PBEsol + transition-state theory with r2SCAN vibrations run on calcium monosilicide in Cmcm, 0.2 at% Si above stoichiometry (remark: the same calculation in r2SCAN missed its lab check on diffusion in compounds; a lower path may exist) finished: -d ln D/d(1/k_BT) at 300 °C, D being the net-transport (not tracer) diffusivity of Ca along b = 1.34 eV, log₁₀(D_b / cm² s⁻¹) for net Ca transport at 100 °C (non-tracer) = -22.9, log₁₀(D_b / cm² s⁻¹) for net Ca transport at 300 °C (non-tracer) = -16.6, log₁₀(D_b / cm² s⁻¹) for net Ca transport at 400 °C (non-tracer) = -14.9
RPBE + transition-state theory with r2SCAN vibrations run on CaAl4 in I4/mmm, 0.2 at% Al above stoichiometry (remark: the same calculation in r2SCAN missed its lab check on diffusion in compounds; a lower path may exist) finished: E_a(Ca, ⊥ c, 300 °C) for net transport, non-tracer = 1.62 eV, lg(D_⊥c/(cm²/s)) of Ca, net-transport non-tracer diffusivity, T = 100 °C = -29.4, lg(D_⊥c/(cm²/s)) of Ca, net-transport non-tracer diffusivity, T = 300 °C = -21.8, lg(D_⊥c/(cm²/s)) of Ca, net-transport non-tracer diffusivity, T = 400 °C = -19.6
PBEsol + transition-state theory with r2SCAN vibrations run on CaSi2 in R-3m, 0.2 at.% excess Ca (remark: the same calculation in r2SCAN missed its lab check on diffusion in compounds; a lower path may exist; may not be converged with the cell's size) finished: activation energy for net-transport (non-tracer) diffusion of Ca along the c axis at 300 °C = 4.11 eV, log₁₀(D_c / cm² s⁻¹) for net Ca transport at 100 °C (non-tracer) = -56.6, log₁₀(D_c / cm² s⁻¹) for net Ca transport at 300 °C (non-tracer) = -37.0, log₁₀(D_c / cm² s⁻¹) for net Ca transport at 400 °C (non-tracer) = -31.7